{"formula": "triclinic Fe4Ta2O9", "sg": "No. 2", "xc": "r2SCAN", "compression modulus [GPa]": 168}
{"formula": "orthorhombic ScGeTe4", "sg": "No. 36", "xc": "r2SCAN+D4", "compression modulus [GPa]": 23}
{"formula": "monoclinic InSeS", "sg": "No. 14", "xc": "r2SCAN+rVV10", "compression modulus [GPa]": 36}
{"formula": "trigonal Ir3Si2", "sg": "No. 164", "xc": "PBEsol", "compression modulus [GPa]": 267}
{"formula": "MgTa2Ru3", "sg": "P-3m1", "xc": "r2SCAN", "compression modulus [GPa]": 236}
{"formula": "cubic NdNi4In", "sg": "No. 216", "xc": "r2SCAN", "compression modulus [GPa]": 138}
{"formula": "tetragonal Sc5Sb4S", "sg": "No. 139", "xc": "r2SCAN+rVV10", "compression modulus [GPa]": 76}
{"formula": "Sb3Te2", "sg": "P-3m1", "xc": "r2SCAN", "compression modulus [GPa]": 26}